When Ca2IrGe2 in P4/mbm is calculated with r²SCAN, the main component V$_{zz}$ of the EFG tensor at Ca is -1.75 ×10²¹ V/m², the Ca quadrupolar asymmetry parameter η$_Q$ is 0.07, the Ca NQCC (absolute value) is 1.72 MHz, the frequency of the uppermost Ca NQR line is 0.369 MHz, the main component V$_{zz}$ of the EFG tensor at Ge is 5.28 ×10²¹ V/m² and the Ge quadrupolar asymmetry parameter η$_Q$ is 0.61.
We ran r2SCAN+rVV10 on YbGeTe$_3$ in P$\bar{3}$1m, #162 and found that its magnitude of the Yb spin magnetic moment with spin-orbit coupling is 0.43 μ_B.
When Pt$_2$Ni$_3$La in Cmmm, #65 is calculated with r²SCAN, the reflectivity at 450 nm is 57 %, the reflectivity at 550 nm is 59 %, the reflectivity at 633 nm is 62 % and the reflectivity at 650 nm is 62 %.
When β-SDU is calculated with r²SCAN, the stiffness coefficient c$_{44}$ is 46.1 GPa, the stiffness coefficient c$_{55}$ is 42.7 GPa, the stiffness coefficient c$_{66}$ is 29.9 GPa, the stiffness coefficient c$_{15}$ is -13.8 GPa, the stiffness coefficient c$_{25}$ is -23.1 GPa and the stiffness coefficient c$_{35}$ is -39.6 GPa.